According to r²SCAN, an O atom (neighbours Zn at 2.06 Å (which has 4 O), In at 2.11 Å (5 O), In at 2.15 Å (5 O), In at 2.24 Å (6 O); 2.32 Å from the defect) at an O vacancy (charge +2; the missing O was bonded to 2 In, 1 Ga and 1 Zn; nearest metals In at 2.3 Å, In at 2.3 Å, Zn at 2.5 Å, Ga at 2.9 Å and Ga at 3.2 Å) in a-InGaZnO4 (remark: such values missed their lab check; a learned potential made the glass; the sign means little, as η is near 1) has a NQCC C_Q for ¹⁷O of -2.03 MHz and an EFG asymmetry parameter η of 0.83.